First-principles data

| crystal | symmetry | theory | formation energy [eV per atom] |
|---|---|---|---|
| BaMgPtO3 | C2/m | HSE06 | -1.8 |